First-principles data

With rev-vdW-DF2, we obtain for the surface reaction Al(CH₃)₃(ads) + RuCl₂(CO)₃(ads) → Al(CH₃)₃Cl(ads) + RuCl(CO)₃(ads) on Ru(0001) (remark: this method missed its lab check; only an estimate, as no saddle converged; further bonds break past the saddle) an activation energy Ea (reference: reactants adsorbed separately) of 0.52 eV.

With rev-vdW-DF2, we obtain for the reaction Ir(C2H4)2(Cp)* + H* → Ir(C2H4)2* + CpH* on Ir(211) (remark: this method missed its lab check; the path may rise further; a lower path, on which other bonds change too, may exist; only an estimate, as no saddle converged) an activation energy Ea (reference: reactants adsorbed separately) of 1.03 eV.

With optB88-vdW//rev-vdW-DF2, we obtain for the reaction MoCp2* + O* → Mo(cyclo[CCHCHCHCH])(Cp)* + OH* on Mo(111) (remark: the same calculation in rev-vdW-DF2 missed its lab check) an activation energy Ea (reference: reactants adsorbed separately) of 1.13 eV.

Calculations on the reaction CHCHCHCHCO* + O* → CCHCHCHCO* + OH* on the Rh(111) surface with RPBE//rev-vdW-DF2 yield an activation energy Ea (reference: reactants adsorbed separately) of 1.50 eV.